Simulation summary

Calculations on the reaction SiH3Me → SiH2Me* + H* (opening one of the surface's Si-O bonds; SiH3Me = methylsilane) on dried amorphous SiO2 surface exposing strained Si sites (free OH density 1.4 nm⁻²) (1.45 nm² supercell) with ωB97M-V//r²SCAN+rVV10 (remark: not checked against measurements; one patch of a glass that a learned potential made; the slab has a lower form) yield a ΔE, separated reactants → adsorbed products of -1.83 eV.
With r²SCAN, we obtain for an In atom (bonded to 6 O; 2.97 Å from the defect) at interstitial H (charge +1; as a hydroxyl; nearest metals Zn at 2.4 Å, Zn at 2.4 Å, In at 2.5 Å, Ga at 2.6 Å and Ga at 2.9 Å) in a-InGaZnO4 (cooling rate 3 K/ps) (remark: such values missed their lab check, which had only other elements; a learned potential made the glass; includes a lasting rearrangement of the glass) a nuclear quadrupole interaction constant C_Q(¹¹⁵In) of -134 MHz and an electric-field-gradient (EFG) asymmetry η of 0.69.
With PBEsol on rescaled r²SCAN geometries, we obtain for a self-supporting film (orientation (11-20), thickness 0.95 nm) of ruthenium (Ru) (P6_3/mmc) (7 monolayers) (remark: functionals differ widely on its moments) a DOS at E_F of 1.42 states/(eV atom).
Calculations on MoOCl2 on Mo(321) with rev-vdW-DF2 (remark: this method missed its lab check; some starts fell apart, so it may be short-lived) yield an adsorption energy E_ads (negative = bound) of -6.32 eV and an E_f (vs. Mo(s), HCl(g), H2O(g), H2(g)) of -5.24 eV.
With optB88-vdW//r²SCAN+rVV10, we obtain for the reaction Si-H* + MoO2Cl2 → Si-Cl* + MoHO2Cl on (110) face of silicon in which every outermost atom carries one hydrogen atom (1.25 nm² supercell) (remark: not checked against measurements) a ΔE, separated reactants → adsorbed products of 0.05 eV, a reaction energy to the fully separated products, referenced to the separated reactants of 0.50 eV and a product desorption energy of 0.45 eV.
With r²SCAN+rVV10, we obtain for the reaction WCl5 → WCl4* + Cl* at a full inhibitor layer of acetic acid (bound by AcOH → C2H3O2* + ½ H2; 7.4 per nm²) on W(110) (clean surface) (1.48 nm² supercell) (remark: not checked against measurements; from a constrained structure, not a true saddle; the adsorbed precursor is ionized, so this holds only at about one per cell) an activation energy from the adsorbed state of 5.33 eV.
With r²SCAN on r²SCAN+rVV10 geometries, we obtain for a freestanding (110)-oriented tetragonal HfO2 (P42/nmc) thin film with a thickness of 2 cation layers (Miller indices referred to a 3.6 × 3.6 × 5.2 Å cell, clean surface, symmetry-constrained) (remark: not checked against measurements; keeps its phase only while its symmetry is held) a surface energy σ (mean of both faces) of 2.94 J m-2, a total energy relative to the bulk m-phase (P21/c) of 2532.1 meV per cation and a vacuum-level difference ΔE_vac between the two sides (absolute value) of 0.00 eV.
With r²SCAN, we obtain for H_i diffusion in zirconium disilicide (ZrSi2) (Cmcm) (highest saddle point along the three-dimensional migration path, H adjacent to 2 Si and 2 Zr) (remark: rough, from a coarse k-mesh) a relaxation volume ΔV_rel of 3.7 Å3.